Within DD-PBE0 on HSE06 geometries, the S_O–Ti_Hf complex in monoclinic hafnium oxide (charge -1, spin 1/2, on the O site with 3 Hf at a mean 2.08 Å, about C1 symmetry, nucleus: O with 3 Hf at 2.04 to 2.12 Å, 2.97 Å from the atom with the most spin) is found to have an isotropic ¹⁷O hyperfine coupling a of -6.62 MHz, an axial ¹⁷O hyperfine coupling b (A∥ = a + 2b) of -1.52 MHz, a quadrupole coupling eQVzz/h of ¹⁷O of 2.58 MHz and a net spin on the atom (in its Voronoi cell) of 0.012 electrons.